DFT results

| formula | case | functional | remark | result |
|---|---|---|---|---|
| Re at the symmetric [1-210] tilt grain boundary with (10-12) boundary plane in hcp Ru | X_Ru substitutional at the GB, distance to GB plane 1.9 Å, one X atom per 0.69 nm² | r2SCAN meta-GGA | this method missed its lab check | segregation energy from a substitutional site in bulk Ru (negative if bound) -0.01 eV |
| lutetium-doped Hf0.5Zr0.5O2 in the polar Pca2_1 phase, Lu on 6.25% of cation sites with compensating V_O on 1.56% of O sites | (111) film, +2% biaxial strain, one Hf15Zr15Lu2O63 SQS | DFT-LDA | not checked against measurements | lattice constant a 5.239 Å; lattice constant b 5.048 Å; lattice constant c 5.072 Å |